First-principles data

| Compound | Space group | System | Functional | Result |
|---|---|---|---|---|
| In6AlP2As5 | Cm, monoclinic | - | PBEsol | lattice constant a 18.37 Å; lattice constant b 4.223 Å; lattice constant c 10.34 Å; β of the conventional cell 111.9 ° |
| rock-salt SnAs | Fm-3m | (001) surface, 17.2 Å film | PBEsol | surface energy 0.45 J/m² |
| AlBN2 | Cm, monoclinic | - | PBEsol | energy of mixing from BN and AlN in the P63mc structure 333.0 meV/atom |
| Sn | Fm-3m | (111) surface, 8.2 Å film | PBEsol | density of states within about 0.2 eV of the Fermi level 0.590 states/eV per atom |